[PBE+D3(BJ)] LiAuSe (P63/mmc) (remark: doubtful: it relaxed to a cell whose proportions differ from the given one's by over 8%; without LO-TO splitting): highest zone-center phonon = 340 cm-1
[MACE-MPA-0 (machine-learned potential)] Co₂Pd (P-3m1), -3% biaxial strain in the (0001) plane, other dimensions held (remark: without LO-TO splitting): highest zone-center phonon = 278 cm-1
[DFT-LDA] MoS₂, 2D sheet (remark: without LO-TO splitting): highest zone-center phonon = 478 cm-1
[r2SCAN+D4] SrCdZnAs₂ (P3m1), +1% biaxial strain in the (0001) plane (remark: without LO-TO splitting): highest zone-center phonon = 186 cm-1